DFT results

Compound	Symmetry	Theory	Result
Mg2Pt5Cu intermetallic	I4/mmm	r2SCAN meta-GGA	density of states within about 0.2 eV of the Fermi energy 0.557 states/eV per atom
SrCd2PbTeSe3	Pm	DFT-LDA	theoretical smallest valence-to-conduction band gap at the same k-point 1.298 eV